Calculated properties

We ran GGA-PBEsol on the MgCuO2 (100) surface (Pmn21) (9.9 Å thick film) and found that its vacuum work function is 5.00 eV.
We ran GGA-PBE on a neutral S vacancy in a sheet of HfSSe (under +2.4% of biaxial strain in its plane, 36-atom cell) (remark: doubtful) and found that its vacuum work function is 4.72 eV.
When the MnP-type platinum monogermanide (010) surface (7.4 Å thick film) is calculated with GGA-PBEsol, the vacuum work function is 4.79 eV.
When a (11-20)-cut slab of TaN (tantalum nitride) (~7 Å thick, outermost Ta replaced by W) is calculated with GGA-PBEsol, the vacuum work function is 4.85 eV.
When the L12 LaPb3 (111) surface (Pm-3m) (5.7 Å thick film) is calculated with GGA-PBE, the vacuum work function is 3.41 eV.
We ran r²SCAN on the MoGeSi (110) surface (I4mm) (11.5 Å thick film) and found that its vacuum work function is 4.15 eV.
We ran LDA on a (001)-cut slab of NiSi (nickel monosilicide) (~11 Å thick, outermost Si replaced by Al) and found that its vacuum work function is 4.19 eV.
We ran GGA-PBE on the face-centered cubic tin (110) surface (8.5 Å thick film) and found that its vacuum work function is 3.99 eV. As measured, Sn (I41/amd) has a work function of 4.35 eV.
We ran GGA-PBE on the Fe3CoNi2 (110) surface (Pmmm) (6.2 Å thick film) and found that its vacuum work function is 4.85 eV.
We ran LDA on the PdNi3 (100) surface (Pmmn) (8.3 Å thick film) and found that its vacuum work function is 5.35 eV.
When the Cu3Au-type VIr3 (111) surface (11.0 Å thick film) is calculated with rev-vdW-DF2, the vacuum work function is 5.57 eV.
We ran GGA-PBE on the (001) surface of Ta3Ge4Si2 (C222) (13.3 Å film) and found that its vacuum work function is 4.15 eV.
We ran r2SCAN+rVV10 on the Ag2Ni3Sn2 (010) surface (Cm) (4.0 Å thick film) and found that its vacuum work function is 4.47 eV.
We ran GGA-PBE on the (111) surface of Co3Mn (Pm-3m) (7.9 Å film) (remark: doubtful) and found that its vacuum work function is 4.88 eV.
We ran PBE+D3(BJ) on a (0001) film of K (about 8 Å thick, with Cs for the outermost K) and found that its vacuum work function is 2.13 eV.
When the hexagonal molybdenum phosphide (11-20) surface (4.8 Å thick film) is calculated with LDA, the vacuum work function is 4.95 eV.
When the (100) surface of LaFe2Ge2 (I4/mmm) (8.2 Å film) is calculated with optB88-vdW (remark: doubtful), the vacuum work function is 4.32 eV.
We ran WC on the Ru2CuAl6 (100) surface (C2/m) (12.5 Å thick film) and found that its vacuum work function is 3.76 eV.
We ran GGA-PBE on the ZrTiNbN3 (010) surface (Imm2) (8.8 Å thick film) and found that its vacuum work function is 2.58 eV.
When the MnFe2Co (110) surface (P4mm) (6.0 Å thick film) is calculated with GGA-PBE, the vacuum work function is 4.72 eV.
When the Al2PAs (11-20) surface (R-3m) (12.7 Å thick film) is calculated with GGA-PBE, the vacuum work function is 4.68 eV.
When the (100) surface of W2MoSi6 (C2/m) (17.6 Å film) is calculated with GGA-PBE, the vacuum work function is 4.75 eV.
When the W3Mo2 (010) surface (Fmmm) (8.9 Å thick film) is calculated with optB88-vdW, the vacuum work function is 4.89 eV.
When the (110) surface of fluorite-type CoSi2 (Fm-3m) (7.5 Å film) is calculated with LDA, the vacuum work function is 5.16 eV. When CoSi2 (Fm-3m) is measured, the work function is 4.4 eV.
When a (010)-cut slab of NaO2 (sodium superoxide) (~8 Å thick, outermost O replaced by C) is calculated with optB86b-vdW, the vacuum work function is 3.25 eV.
We ran GGA-PBEsol on the Si2CGe (11-20) surface (P3m1) (5.2 Å thick film) and found that its vacuum work function is 4.66 eV.
When a (111)-cut slab of LiAl3 (~12 Å thick, outermost Al replaced by Ga) is calculated with PBE+D3, the vacuum work function is 4.01 eV.
We ran r²SCAN on the MnCo2 (0001) surface (P-3m1) (11.8 Å thick film) (remark: doubtful) and found that its vacuum work function is 4.80 eV.
When the (010) surface of ZrTiGe2 (Amm2) (5.8 Å film) is calculated with LDA, the vacuum work function is 3.77 eV.
We ran PBE+D3(BJ) on a 2D sheet of TiSeTe (R3m) (2-layer) and found that its vacuum work function is 5.25 eV.
We ran LDA on a neutral S-on-Ga antisite defect (next to 1 Ga and 3 Se) in a sheet of Ga2SeS (cell size N_atoms = 36) (remark: doubtful) and found that its vacuum work function is 5.78 eV.
We ran GGA-PBE on the (100) surface of TiW (Cmmm) (9.4 Å film) and found that its vacuum work function is 3.56 eV.